{"compound": "Rh₃Sn", "space_group": "Fmmm, #69", "method": "r²SCAN", "lattice constant a [Å]": 5.645, "b lattice parameter [Å]": 5.648, "unit-cell parameter c [Å]": 7.580, "crystal density [g cm⁻³]": 11.75, "⟨dNN⟩ [Å]": 2.752, "mean Sn–neighbor distance (12 nearest neighbors) [Å]": 2.776}
{"compound": "Rb₂NaAsF₆", "space_group": "Fm3̄m, #225", "method": "r²SCAN", "lattice constant a [Å]": 8.629, "crystal density [g cm⁻³]": 3.958, "⟨dNN⟩ [Å]": 2.275}
{"compound": "Ba₂CuAu", "space_group": "P6₃/mmc, #194", "method": "r²SCAN", "lattice constant a [Å]": 4.619, "unit-cell parameter c [Å]": 16.59, "crystal density [g cm⁻³]": 5.800, "⟨dNN⟩ [Å]": 3.017, "minimum first-shell distance around Au [Å]": 2.667, "first-shell Au bond distance (max.) [Å]": 2.667}
{"compound": "Ba₂SrCu₃O₆", "space_group": "C2/m, #12", "system": "biaxial ε∥ = +1.6%, (100) plane", "method": "r²SCAN", "lattice constant a [Å]": 9.204, "b lattice parameter [Å]": 5.674, "unit-cell parameter c [Å]": 6.789, "crystal density [g cm⁻³]": 6.088, "⟨dNN⟩ [Å]": 2.162, "minimum first-shell distance around O [Å]": 1.988}